Calculations on Ba2NiTeO6 in R-3m with DFT (PBE) yield a theoretical smallest direct gap of 1.00 eV. Calculations on tetragonal PbCdF4 in P4/mmm, tetragonal with hybrid DFT (HSE06) yield a theoretical smallest direct gap of 5.25 eV. With hybrid DFT (HSE06), we obtain for Li3AlP2 in Ibam a theoretical smallest direct gap of 2.43 eV. Experimentally, Li3AlP2 (orthorhombic, Cmce) has a band gap of 2.75 eV (approximate value). With hybrid DFT (HSE06), we obtain for Cu2Pd3F10 in P21/c a theoretical smallest direct gap of 3.47 eV.